Compound	Space group	System	Theory	Remark	Result
TiN(111) where the next N layer is entirely NH	-	reaction N-H* + GaMe3 → N-GaMe2* + CH4 (first ligand exchange), surface supercell of 0.93 nm²	rev-vdW-DF2//r²SCAN+rVV10	r2SCAN+rVV10 missed its lab check on barriers	transition-state energy relative to the adsorbed state 1.00 eV; transition state energy with respect to the isolated reactants 0.51 eV; Ea,rev (from adsorbed products) 1.69 eV; overall activation energy, largest rise from any state to a later one, with desorption included 1.00 eV
reaction Ti(N(CH3)2)Cl2* → Ti(N(CH3)2)Cl* + Cl* on Si/Ti-terminated Ti5Si3(0001)	-	-	RPBE//rev-vdW-DF2	the program warned about an electronic state	activation barrier relative to the adsorbed reactant 0.53 eV
non-crystalline In–Ga–Zn oxide with [In]:[Ga]:[Zn] = 2:1:1	-	O atom (bonded to 4 In; 2.78 Å from the defect) at an O vacancy (charge +2; the missing O was bonded to 3 In and 1 Zn; nearest metals In at 2.2 Å, In at 2.4 Å, In at 2.4 Å, Zn at 2.9 Å and Ga at 3.5 Å)	r²SCAN	such values missed their lab check; a learned potential made the glass; includes a lasting rearrangement of the glass	¹⁷O quadrupole coupling constant (C_Q) -3.02 MHz; η (EFG) 0.71
orthorhombic ZrSi2	Cmcm, no. 63	vanadium substituting for Zr, chemical potentials bounded by the elemental phases or spontaneous vacancy formation, competing compounds not considered	optB86b-vdW on r²SCAN geometries	not checked against measurements	dissolution energy of V from bulk V (Zr-rich) 1.92 eV; dissolution energy of V from bulk V (Si-rich) -0.09 eV
alpha-Al2O3	R-3c	Mg on Al's site next to interstitial Cu, charge +1, spin 1/2, about C1 symmetry, nucleus: O with 4 Al at 1.93 to 2.07 Å and 1 Cu at 1.95 Å, 1.95 Å from the atom with the most spin	HSE06	-	local p-channel spin population (PAW-sphere projection) 0.065 electrons
Rh atom inserted into amorphous GeO2	-	εF = Eg/2, referenced to the VBM	r²SCAN	not checked against measurements; a learned potential made the glass	most stable charge state 1 e
3C-SiC	F-43m	Mn on Si's site, 3C polytype, charge +1, spin 1, about Td symmetry, nucleus: Si with 4 C at 1.88 to 1.91 Å, 3.1 Å from the atom with the most spin, mean of 12 alike	r²SCAN on HSE06 geometries	may be spin-contaminated; the isotropic part lacks core polarization	isotropic part of the ²⁹Si hyperfine tensor -15.0 MHz; axial spin-dipolar term b of the ²⁹Si A-tensor (A∥ = a_iso + 2b) -1.24 MHz
lithium and tantalum co-doped zinc blende AlN, 4.17 at.% Li and 4.17 at.% Ta on the cation sublattice	-	stress-free, Al44Li2Ta2N48 SQS supercell, one configuration	r²SCAN	not checked against measurements	lattice parameter a 4.399 Å
non-crystalline In–Ga–Zn oxide with [In]:[Ga]:[Zn] = 1:1:2	-	Zn atom (neighbours O at 1.91, 1.92 and 1.99 Å; nearest metal Zn at 2.74 Å; 2.15 Å from the defect) with the most spin in its sphere at an O vacancy with one H 4.3 Å away (charge 0; as H on metal; the missing O was bonded to 2 In and 2 Zn; the metals nearest to the vacant site are Zn at 1.9 Å, In at 2.1 Å, Zn at 2.2 Å, Zn at 2.6 Å and Zn at 3.2 Å)	HSE06 on r²SCAN geometries	not checked against measurements; a learned potential made the glass; it may ionize in a larger cell; the isotropic part lacks core polarization; this form is never the stable one in HSE06	isotropic HFCC of ⁶⁷Zn 181 MHz; principal ⁶⁷Zn hyperfine coupling constant of smallest magnitude 173 MHz; intermediate-magnitude principal value of the ⁶⁷Zn hyperfine tensor 175 MHz; largest-magnitude principal component of the zinc-67 hyperfine interaction 195 MHz
isolated AlN(0001) slab of 6 cation planes built from the P6_3mc wurtzite phase	-	2×2 cell, with 1 × (Cl⁻ added on the positive face and H⁺ added on the negative face) per 33 Å² cell, faces named by its polarization as cut	r²SCAN+rVV10	not checked against measurements; the film left that phase as it relaxed, and what it became depends on the search	Δd_1,2/d_bulk (cation layers counted from the positive-polarization face) -4.3 %; Δd_2,3/d_bulk (cation layers counted from the positive-polarization face) 10.0 %; Δd_3,4/d_bulk (cation layers counted from the positive-polarization face) -2.1 %; Δd_4,5/d_bulk (cation layers counted from the positive-polarization face) 9.9 %; Δd_5,6/d_bulk (cation layers counted from the positive-polarization face) -4.4 %
2D heterojunction of monolayer ZrS2 and polar α-In2Se3-structured monolayer In2Te3	-	2×2/√3×√3 interface, twist θ = 30°, polar sheet strained to commensurability, its P toward ZrS2, contact on its CN = 4 side	optB86b-vdW	not checked against measurements; rough, as the gap is nearly or fully closed; a negative gap means that bands overlap	calculated energy gap -0.07 eV
hexagonal Ru	P63/mmc, no. 194	chlorine-fluorine complex with each atom occupying its own ruthenium vacancy in an off-centre position, 96 sites, Cl–F distance 2.42 Å, site-to-site distance 2.65 Å, zero shared host neighbours, Cl 4-fold and F 2-fold coordinated by Ru	RPBE on rescaled r²SCAN geometries	the same calculation in r2SCAN missed its lab check on indium's pairs in Cu and Ag; may include binding to the vacancies beside the guests	binding energy Eb (positive values indicate an attractive interaction) 1.344 eV
a-SiO2 (4.1 OH/nm²)	-	band of the bend of CH bonded to two C and Ru (mixed with the C-C stretch of CH bonded to two C and Ru; the highest in wavenumber of 3 such; 2 modes per cell) at the reacting site before the step O-H* + O-Ru(EtCp)* → (O)2Ru* + EtCpH (earlier: Ru(EtCp)(dmpd) binds at O-H and loses dmpd as Hdmpd; dmpd = 2,4-dimethylpentadienyl), simulation cell of 1.5 nm²	r²SCAN+rVV10	one small patch, and a learned potential made the glass	participation of the named motion in the band 45 %
hexagonal GaN	-	S–Li complex (SN–LiGa), μ_tot(q = +1) = 2 μB, μ_tot(q = 0) = 1 μB	DD-r²SCAN	from an extrapolated curve; such barriers missed their lab check, and real ones can be far lower	classical activation energy for electron capture at charge +1, from the CC diagram 1.56 eV; Marcus-theory energy barrier to electron capture, initial charge +1 2.01 eV; hole capture barrier Eb (classical, CCD, initial charge state q = 0) 0.00 eV; non-radiative hole-capture barrier by Marcus theory, starting from charge state 0 0.00 eV
gaseous CCl2I2	-	name: dichlorodiiodomethane	G0W0@ωB97X-D3(BJ)//ωB97X-D3(BJ)	-	EB of occupied level 7 (numbered from the HOMO, degenerate levels grouped) 12.6 eV; EB of occupied level 8 (numbered from the HOMO, degenerate levels grouped) 15.2 eV; EB of occupied level 9 (numbered from the HOMO, degenerate levels grouped) 15.9 eV; EB of occupied level 10 (numbered from the HOMO, degenerate levels grouped) 19.3 eV
the reaction SiH3CH3* → SiH2CH3* + H* on Ni/Si-terminated NiSi(111) precovered with 1.9 (EtCp) per nm²	-	1.54 nm² cell	r²SCAN+rVV10//rev-vdW-DF2	the same calculation in rev-vdW-DF2 missed its lab check on clean surfaces' barriers; any barrier to entering the layer is left out; no saddle was found on the path	energy of the highest point on the proposed path relative to the gas-phase reactant -0.41 eV
non-crystalline In–Ga–Zn oxide with [In]:[Ga]:[Zn] = 1:4:1	-	Ga atom (bonded to 4 O; 2.56 Å from the defect) at interstitial H (charge -1; as H on metal; nearest metals In at 1.7 Å, Ga at 2.6 Å, In at 2.7 Å, Ga at 2.8 Å and Zn at 2.8 Å)	r²SCAN	not checked against measurements; a learned potential made the glass; usually not the lowest form at this charge; without the cell's charged background, about 0.2 eV higher per unit of positive charge; with the core hole its sign may differ	initial-state ΔBE(Ga 1s) vs. the Ga mean in the defect-free film 0.00 eV; Ga 1s BE shift (initial state only, same atom, defective minus pristine) -0.12 eV
monoclinic HfO2	-	Zr–Y complex (ZrHf–YHf), charge +1, spin 1, about C1 symmetry, nucleus: Hf with 7 O at 2.08 to 2.15 Å, 2.15 Å from the atom with the most spin	HSE06	-	integrated spin magnetization in the atom's Voronoi volume -0.031 electrons; net s-electron spin within the atom's projector augmented-wave sphere -0.001 electrons; local p-channel spin population (PAW-sphere projection) -0.002 electrons; d-orbital spin population in the atom's PAW sphere -0.032 electrons
hydroxylated wurtzite ZnO(0001), with 5.6 bridging OH per nm²	-	C atom (bonded to H and 2 C, and to Zn of the surface) of intact adsorbed acetylacetone (enol), coverage 0.92 per nm²	PBEsol ΔSCF on r²SCAN+rVV10 geometries	not checked against measurements; the slab has an unscreened polarization field; at best metastable, as a reacted form is lower; a bond of the surface opens	C 1s core-level shift with respect to the C bound to H and 2 C atoms in gaseous Hacac -2.84 eV
cubic BN	-	interstitial Hf (Hf_i), minimum-energy geometry along the jump path	PBEsol	not checked against measurements	ΔV_rel (q = +4, EF = EV) 24.5 Å^3; relaxation volume of the defect with charge +4, electron chemical potential at the CBM 26.3 Å^3
a-InGaZnO4 (6.9 OH/nm²)	-	band of the rock of CH3 bonded to Si (mixed with the antisymmetric Si-C stretch of CH3 bonded to Si; the 2nd highest in wavenumber of 3 such; 2 modes per cell) at the reacting site after the step O-H* + SiMe3(NMe2) → O-SiMe3* + HNMe2, simulation cell of 1.2 nm²	PBEsol	not checked against measurements; one small patch, and a learned potential made the glass; the product may have lower forms; rough, from few k-points	infrared intensity per cell, sum of the two in-plane polarizations 31 km/mol
amorphous Ga-Zn-O with Ga:Zn = 1:2	-	Zn atom (bonded to 5 O; 3.76 Å from the defect) at an O vacancy holding one H (charge -1; as H on metal; the missing O was bonded to 1 Ga and 3 Zn; nearest metals Zn at 1.8 Å, Zn at 1.9 Å, Ga at 2.3 Å, Zn at 2.4 Å and Zn at 3.3 Å)	r²SCAN	such values missed their lab check; a learned potential made the glass; metals trap two of the electrons, and in HSE06 such forms are almost never as stable as charge +1; includes a lasting rearrangement of the glass	electric quadrupole interaction constant C_Q(⁶⁷Zn) -12.0 MHz; η (EFG) 0.54
non-crystalline In–Ga–Zn oxide with [In]:[Ga]:[Zn] = 5:1:6	-	In atom (bonded to 6 O; 3.03 Å from the defect) at an O vacancy with one H 3.7 Å away (charge -1; as H on metal; the missing O was bonded to 2 In and 2 Zn; the metals nearest to the vacant site are Zn at 1.8 Å, In at 2.0 Å, Zn at 2.3 Å, In at 2.7 Å and In at 3.4 Å)	r²SCAN	not checked against measurements; a learned potential made the glass; it may ionize in a larger cell; metals trap two of the electrons, and in HSE06 such forms are almost never as stable as charge +1; without the cell's charged background, about 0.2 eV higher per unit of positive charge; with the core hole its sign may differ	initial-state ΔBE(In 1s) vs. the In mean in the defect-free film 0.18 eV; In 1s BE shift (initial state only, same atom, defective minus pristine) 0.01 eV
beta-Ga2O3	-	Mg–Fe complex (MgGa–FeGa), charge +1, spin 3/2, on the Ga site with 6 O at a mean 2.00 Å and the Ga site with 6 O at a mean 2.00 Å, about C1 symmetry, nucleus: Fe with 6 O at 1.75 to 1.98 Å, part of the defect and with the most spin	HSE06	the ground state is unsure	integrated spin magnetization in the atom's Voronoi volume 2.856 electrons; net s-electron spin within the atom's projector augmented-wave sphere 0.015 electrons; local p-channel spin population (PAW-sphere projection) 0.029 electrons; d-orbital spin population in the atom's PAW sphere 2.790 electrons